Simulation summary

HfSi₂O₆ (C2/c, no. 15) by HSE06 hybrid DFT → HSE06 lattice thermal conductivity in the a direction at 300 K from the phonon BTE 10.00 W/(m·K), HSE06 phonon thermal conductivity in the b direction at 300 K from Boltzmann transport theory 10.46 W/(m·K), component of the lattice thermal conductivity tensor along c at 300 K (DFT-HSE06, BTE) 14.26 W/(m·K), thermal-conductivity-weighted median phonon mean free path at 300 K from HSE06 BTE calculations 52.1 nm, orientation-averaged phonon thermal conductivity at 300 K excluding phonon-isotope scattering (BTE with the HSE06 hybrid functional) 11.36 W/(m·K), HSE06-BTE ratio of four-phonon to total scattering for heat-conducting modes at T = 300 K 11.3 %